Computed values

(1-10)-oriented C12H24Br2FeN24O6 surface [P-1], terminated by O (out of NO2) over H (out of 3 H), H, H (out of 3 H), Br (out of BrO), O (out of BrO), 2 H (out of 3 H), 2 H (out of 3 H), H, NO (out of NO2) and C2N; r2SCAN+rVV10; vertical relaxation of surface oxygen (negative towards the centre of the slab): -0.68 Å
α-beryllia, point defect S_O; HSE06 (remark: further charges may be stable); zero-phonon line energy E_ZPL for capture of an electron by the defect with charge +1: 8.01 eV; relaxation energy E_rel (electron capture, initial charge +1): 1.44 eV; avg. phonon energy (e⁻ capture at q = +1): 94 meV; lower bound on the Huang–Rhys factor S for electron capture in charge state +1: 15.4; classical barrier for nonradiative electron capture in the +1 charge state: 7.48 eV; vertical emission energy for radiative electron capture by the +1 state: 6.57 eV
CuIn0.233Rh0.767O2 [R-3m], randomly mixed alloy; HSE06; calculated VBM–CBM gap: 2.47 eV
CdGa4Sb4Se [R3m], Cd vacancy, in the growth that favours it most; r2SCAN+rVV10 with HSE06 band edges; formation energy at the VBM for charge state 0: 1.44 eV; formation energy at the VBM for charge state -1: 1.47 eV; formation energy at the VBM for charge state -2: 1.58 eV
La3Ba4F17 [P1], point defect Ba_La, site at 0.34 0.21 0.91, multiplicity 1, Wyckoff letter a; r2SCAN with HSE06 band edges (remark: further charges may be stable); zero-phonon line energy E_ZPL for capture of an electron by the defect with charge 0: 5.89 eV; relaxation energy E_rel (electron capture, initial charge 0): 2.55 eV; avg. phonon energy (e⁻ capture at q = 0): 49 meV; lower bound on the Huang–Rhys factor S for electron capture in charge state 0: 52.1; classical barrier for nonradiative electron capture in the 0 charge state: 1.10 eV; vertical emission energy for radiative electron capture by the 0 state: 3.34 eV
(0001)-oriented Mo2TiSe4S2 surface [P3m1], terminated by Se over Mo, Se, Se, Mo, Se and S; r2SCAN+rVV10; electron work function: 5.17 eV
Cd3BeS4 [I-42m], Cd vacancy, site 2a at 0 0 0; r2SCAN with HSE06 band edges; emission FWHM at room temperature for electron capture in charge state -1: 0.42 eV
GaInBa2O5 [Imma], point defect Mg_Ga; r2SCAN with HSE06 band edges (remark: further charges may be stable); number of unpaired electrons in the 0 charge state: 1; number of unpaired electrons in the -1 charge state: 0.00
molybdic oxide [P63/m], point defect Sb_Mo; r2SCAN with HSE06 band edges; zero-phonon line energy E_ZPL for capture of a hole by the defect with charge -1: 2.68 eV; Franck–Condon relaxation energy on hole trapping by the -1 charge state: 1.32 eV; mean phonon energy Eph for capture of a hole by the -1 charge state: 61 meV; lower bound on the electron–phonon coupling strength (Huang–Rhys S) for hole capture at defect charge -1: 21.5; classical barrier for nonradiative hole capture in charge state -1: 0.35 eV; vertical emission energy for radiative hole capture by the -1 state: 1.36 eV
Ca5Sn2As6 [Pbam], Sb on Sn's site; DD-RSH-CAM; E(+1/0) - E_VBM: 0.66 eV; E_CBM - E(+1/0): 0.17 eV
GeO [Pca21], O vacancy; HSE06; E(+2/+1) - E_VBM: 0.04 eV; E_CBM - E(+2/+1): 2.67 eV; E(+1/0) - E_VBM: 0.39 eV; E_CBM - E(+1/0): 2.32 eV; E(0/-2) - E_VBM: 1.82 eV; E_CBM - E(0/-2): 0.89 eV
LaCoSi [P4/nmm], (001) surface, ending in La over Si; r2SCAN+rVV10; vertical relaxation of surface lanthanum (negative towards the centre of the slab): 0.01 Å
calcium tungsten oxide [I41/a], Ca–W antisite pair, charge: 0; r²SCAN (remark: ends as another defect, in which an exchanged atom lies far from the site that it was given); energy cost of swapping two nearby atoms: 5.26 eV
SiSeS [Cmmm], point defect Fe_Si; HSE06; E(0/-1) - E_VBM: 0.70 eV; E_CBM - E(0/-1): 2.34 eV; E(-1/-2) - E_VBM: 2.72 eV; E_CBM - E(-1/-2): 0.32 eV
(21-30)-oriented silicon dioxide surface [P6322], terminated by O over Si2O, O and O; r²SCAN; position of filled surface states above the valence band edge: 2.06 eV; surface LUMO depth below the bulk conduction band minimum: 0.41 eV; average surface stress (fxx + fyy)/2 (positive in tension): 2.0 N/m
FeCrO3 [R-3c], randomly mixed alloy; r2SCAN+U; E_form: -2.02 eV per atom